The (100) face of Zn2AgPt2 in P4/mbm (7.3 Å thick film) was studied in SCAN+rVV10, where its density of electronic states g(E) within roughly 0.2 eV on either side of the Fermi level equals 0.271 states/eV per atom.
Within r²SCAN, the (100) face of ordered Zr0.75Ti0.25N in I4/mmm (9.0 Å thick film) is found to have a density of electronic states g(E) within roughly 0.2 eV on either side of the Fermi level of 0.428 states/eV per atom.
Within WC, vanadium in Pm-3n is found to have a density of electronic states g(E) within roughly 0.2 eV on either side of the Fermi level of 1.380 states/eV per atom.
NiRuLaAs2 in P4/nmm was studied in r²SCAN, where its density of electronic states g(E) within roughly 0.2 eV on either side of the Fermi level equals 0.573 states/eV per atom.
NiPt4Fe4 in I4/mmm was studied in LDA, where its density of electronic states g(E) within roughly 0.2 eV on either side of the Fermi level equals 1.087 states/eV per atom, its spin polarization P close to the Fermi level equals -48.65 % and its largest atomic spin magnetic moment equals 2.806 μB.
Within HISS, NbHfCS in P-6m2 is found to have a density of electronic states g(E) within roughly 0.2 eV on either side of the Fermi level of 0.259 states/eV per atom.
The (010) surface of MnAl2 in Fddd (7.9 Å film) was studied in LDA, where its density of electronic states g(E) within roughly 0.2 eV on either side of the Fermi level equals 0.675 states/eV per atom, its spin polarization P close to the Fermi level equals -58.28 % and its largest atomic spin magnetic moment equals 2.407 μB.
Within EV93, the (110) face of Ru3TaSi2 in P4/mmm (8.2 Å thick film) is found to have a density of electronic states g(E) within roughly 0.2 eV on either side of the Fermi level of 0.544 states/eV per atom.
Within HSE, the (001) face of Pd2Sr3Ge4 in C2/m (17.5 Å thick film) is found to have a density of electronic states g(E) within roughly 0.2 eV on either side of the Fermi level of 0.283 states/eV per atom.
Within HSE03, Pd2Nb in Immm is found to have a density of electronic states g(E) within roughly 0.2 eV on either side of the Fermi level of 0.513 states/eV per atom and a mean Fermi velocity ⟨v_F⟩ of 6.464 10⁵ m/s.
The (110) face of AuPt in P4/nmm (7.9 Å thick film) was studied in HSE, where its density of electronic states g(E) within roughly 0.2 eV on either side of the Fermi level equals 0.484 states/eV per atom.
A (010) film of Ru3Ga2Al (about 13 Å thick ({110} on the underlying cubic axes), with In for the outermost Ga) was studied in WC, where its density of electronic states g(E) within roughly 0.2 eV on either side of the Fermi level equals 0.970 states/eV per atom.
The (10-10) face of AuCa6Sb2 in P-62m (7.1 Å thick film) was studied in r2SCAN+SOC, where its density of electronic states g(E) within roughly 0.2 eV on either side of the Fermi level equals 0.584 states/eV per atom.
Within GGA-PBEsol, the (100) face of Ti2TaSi3 in P2/m (8.4 Å thick film) is found to have a density of electronic states g(E) within roughly 0.2 eV on either side of the Fermi level of 0.745 states/eV per atom.
The (010) face of FeMnB2 in Amm2 (5.8 Å thick film) was studied in r²SCAN, where its density of electronic states g(E) within roughly 0.2 eV on either side of the Fermi level equals 0.385 states/eV per atom, its spin polarization P close to the Fermi level equals -7.63 % and its largest atomic spin magnetic moment equals 3.348 μB.
BaPd2Au in R-3m was studied in optB88-vdW, where its density of electronic states g(E) within roughly 0.2 eV on either side of the Fermi level equals 0.389 states/eV per atom and its mean Fermi velocity ⟨v_F⟩ equals 7.434 10⁵ m/s.
Mo2NbSe6 in Cm was studied in r2SCAN+D3(BJ)-ATM, where its density of electronic states g(E) within roughly 0.2 eV on either side of the Fermi level equals 0.389 states/eV per atom.
Within GGA-PBEsol, the (11-20) face of CuCoRhIr in P3m1 (5.3 Å thick film) is found to have a density of electronic states g(E) within roughly 0.2 eV on either side of the Fermi level of 1.336 states/eV per atom, a spin polarization P close to the Fermi level of -14.30 % and a largest atomic spin magnetic moment of 1.920 μB.
Within r²SCAN, Au2TbSi2 in I4/mmm is found to have a density of electronic states g(E) within roughly 0.2 eV on either side of the Fermi level of 1.097 states/eV per atom, a spin polarization P close to the Fermi level of -78.18 % and a largest atomic spin magnetic moment of 5.684 μB. Experimentally, it has an ordered moment of 8.7 μB (for Tb).
Within r²SCAN, the (11-20) surface of NbW4Mo in P3m1 (6.7 Å film) (remark: doubtful) is found to have a density of electronic states g(E) within roughly 0.2 eV on either side of the Fermi level of 0.810 states/eV per atom.
The (010) surface of K2N2Cl in C2/m (12.6 Å film) was studied in v2-sregTM, where its density of electronic states g(E) within roughly 0.2 eV on either side of the Fermi level equals 0.550 states/eV per atom.
Within r²SCAN, the (10-10) face of GaNiRh2Sc4 in R-3m (6.5 Å thick film) is found to have a density of electronic states g(E) within roughly 0.2 eV on either side of the Fermi level of 0.700 states/eV per atom.
The (010) face of Al2ZnAu2 in Pmmn (4.3 Å thick film) was studied in GGA-PBEsol, where its density of electronic states g(E) within roughly 0.2 eV on either side of the Fermi level equals 0.416 states/eV per atom.
Within HSEsol, FeMnS2 in P-4m2 is found to have a density of electronic states g(E) within roughly 0.2 eV on either side of the Fermi level of 0.334 states/eV per atom, a spin polarization P close to the Fermi level of 96.14 % and a largest atomic spin magnetic moment of 3.899 μB.
Within HSE, SnLiS2 in R-3m is found to have a density of electronic states g(E) within roughly 0.2 eV on either side of the Fermi level of 0.313 states/eV per atom and a mean Fermi velocity ⟨v_F⟩ of 5.499 10⁵ m/s.
Within r²SCAN, the (100) surface of Ni5Zn2As in I4/mmm (5.4 Å film) is found to have a density of electronic states g(E) within roughly 0.2 eV on either side of the Fermi level of 0.887 states/eV per atom.
Within HSE, the (11-20) face of AuMn4C2As in P-6m2 (5.9 Å thick film) is found to have a density of electronic states g(E) within roughly 0.2 eV on either side of the Fermi level of 0.240 states/eV per atom, a spin polarization P close to the Fermi level of 13.89 % and a largest atomic spin magnetic moment of 3.783 μB.
Within AM05, the (110) face of AgPd4O8 in C2/m (15.6 Å thick film) is found to have a density of electronic states g(E) within roughly 0.2 eV on either side of the Fermi level of 0.490 states/eV per atom.
Within GGA-PBEsol, the (10-10) face of Ag3CaSr2 in P-3m1 (13.9 Å thick film) is found to have a density of electronic states g(E) within roughly 0.2 eV on either side of the Fermi level of 0.796 states/eV per atom.
Within GGA-PBEsol, the (10-10) face of Pt3Ba in R-3m (5.2 Å thick film) is found to have a density of electronic states g(E) within roughly 0.2 eV on either side of the Fermi level of 0.830 states/eV per atom.
Within r²SCAN, In4ZnCa5 in P4/mmm is found to have a density of electronic states g(E) within roughly 0.2 eV on either side of the Fermi level of 0.441 states/eV per atom.
Pd3Ca2Sb2 in C2/m was studied in optB88-vdW, where its density of electronic states g(E) within roughly 0.2 eV on either side of the Fermi level equals 0.421 states/eV per atom.